Computed values

We ran r²SCAN on Sr2NiRh3O8 (R-3m) and found that its magnetization M is 0.0 μ_B/atom.

We ran DD-r2SCANH with spin-orbit coupling on NbCoSn (F-43m) and found that its calculated E_gap is 1.3 eV.

We ran r²SCAN on CoNi4Be8 (R-3m) (remark: the magnetic order is undecided) and found that its site magnetic moment (max.) is 0.32 Bohr magnetons, its volume magnetization μ0M is 0.00 T, its abs(P(EF)) is 0.00 % and its ferromagnetic stabilization energy relative to the lowest competing magnetic order is -1 meV per magnetic atom.

When InAl(BO3)2 (R-3) is calculated with r²SCAN, the G is 107 GPa and the E-modulus is 271 GPa.

When K2LiVO4 (P21/c) (temperature: 300) is calculated with Boltzmann equation in r2SCAN, the κl,avg at T = 300 K (r²SCAN) is 0.78 W m⁻¹ K⁻¹, the κ_lat along the lowest-conductivity axis (T = 300 K, BTE, r²SCAN) is 0.61 W m⁻¹ K⁻¹, the κph anisotropy ratio (max/min, 300 K, r2SCAN-BTE) is 1.42, the mean phonon Γ/ω at 300 K (r2SCAN BTE) is 7.60 % and the fraction of the phonon thermal conductivity carried by interband tunneling at 300 K (r2SCAN BTE) is 53.00 %.

We ran r²SCAN on the (100) surface of V3W (Fm-3m) and found that its surface energy σ is 2.9 J/m².

We ran Boltzmann transport at a constant relaxation time (r2SCAN's bands fitted to HSE06's, with spin-orbit coupling) on beta-trilithium nitride (temperature: 300, bands: hse06, doping: 19) and found that its Seebeck coefficient at 300 K and a hole concentration of 10¹⁹ cm⁻³ in the constant relaxation time approximation is 452 uV/K, its hole inertial (conductivity) effective mass at 300 K for p = 10¹⁹ cm⁻³ is 1.88 m₀, its Nv*K* for 10¹⁹ holes/cm³ at T = 300 K is 2.4, its (S²σ)_max for hole doping (CRTA, τ = 10 fs, T = 300 K) is 13.5 μW/(cm K²), its maximum p-type power factor along the best axis at 300 K (τ = 10 fs) is 17.0 μW/(cm K²) and its p-type power factor anisotropy at 300 K (best-axis peak over worst-axis value at the same doping) is 2.6.

We ran r2SCAN+rVV10 on LiAlSiS4 (P-42c) and found that its magnetization M is 0.0 μ_B/atom.